r²SCAN+rVV10 gives NbCl4 (niobium(IV) chloride) in C2/m a net spin moment of 0.0 μB per atom.
DFT-r2SCAN predicts that Ta2W3Os4 in I4/mmm has a net spin moment of 0.0 μB per atom.
DFT-r2SCAN gives BaCaTi2O6 in R3 a net spin moment of 0.0 μB per atom.
DFT-PBE predicts that Sc5Tl3 in P63/mcm has a net spin moment of 0.0 μB per atom.
r²SCAN+rVV10 predicts that Zn2Fe(CN)6 in P-31m has a net spin moment of 0.0 μB per atom.
DFT-r2SCAN predicts that NaPt2Zn3 in P6/mmm has a net spin moment of 0.0 μB per atom.
DFT-r2SCAN predicts that Ag2LaLuS4 in P-1 has a net spin moment of 0.0 μB per atom.
r²SCAN+U predicts that CeAlF6 in R-3 (remark: the magnetic order is undecided) has a net spin moment of 0.1 μB per atom.
DFT-r2SCAN gives ScB2N3 in Cmc21 a net spin moment of 0.0 μB per atom.
DFT-r2SCAN gives CrCu2ZnGa2 in P4/mmm a net spin moment of 0.0 μB per atom.
DFT-PBE predicts that Ba3UAs4 in I-43m has a net spin moment of 0.0 μB per atom.
DFT-r2SCAN gives EuMg5Bi2Sb2 in P-3m1 a net spin moment of 0.7 μB per atom.
r²SCAN+rVV10 gives PuOI in P4/nmm (remark: the magnetic order is undecided) a net spin moment of 0.0 μB per atom.
DFT-PBE gives Ca3Au3Sb4 in I-43d a net spin moment of 0.0 μB per atom.
r²SCAN+rVV10 predicts that KSnP in P-6m2 has a net spin moment of 0.0 μB per atom.
r²SCAN+U predicts that Ca2CoO4 in Cmce (remark: the magnetic order is undecided) has a net spin moment of 0.1 μB per atom.
DFT-r2SCAN gives Bi2SnS5 in Pbam a net spin moment of 0.0 μB per atom.
DFT-r2SCAN gives spinel cadmium indium selenide in Fd-3m a net spin moment of 0.0 μB per atom.
r²SCAN+rVV10 gives KLiMnTe2 in I-4m2 a net spin moment of 0.0 μB per atom.
DFT-r2SCAN gives AgTaO3 (silver tantalate) in Im-3 a net spin moment of 0.0 μB per atom.
DFT-r2SCAN predicts that TiNi2Be in R-3m has a net spin moment of 0.0 μB per atom.
DFT-r2SCAN predicts that MgPt2Ga in P4/mmm has a net spin moment of 0.0 μB per atom.
DFT-r2SCAN gives Re2FeSi in Fm-3m a net spin moment of 0.0 μB per atom.
DFT-PBE gives CaLa4As2Te in I4/mcm a net spin moment of 0.1 μB per atom.
r²SCAN+U predicts that NaMnVO4 in Cc has a net spin moment of 0.0 μB per atom.
r²SCAN+U gives Fe2SbF3 in C2 a net spin moment of 0.0 μB per atom.
HSE06+D3 gives PbHfO4 in I41/a a net spin moment of 0.0 μB per atom.
r²SCAN+rVV10 predicts that Cs2LiRuBr6 in P-3m1 has a net spin moment of 0.0 μB per atom.
DFT-r2SCAN gives CaBe2(BO3)2 in P-1 a net spin moment of 0.0 μB per atom.
DFT-HSE06 gives BeCO3 (beryllium carbonate) in Ama2 a net spin moment of 0.0 μB per atom.
r²SCAN+D4 predicts that (SBr3)(SO3Br) in P-1 has a net spin moment of 0.0 μB per atom.
DFT-r2SCAN gives B2C in P4/mmm a net spin moment of 0.0 μB per atom.